Computed values

[PBE+D3(BJ)] TaZrHfS6 [Cm, no. 8], nanosheet, 1 layer thick: density of states within about 0.2 eV of the Fermi level = 0.314 states/eV per atom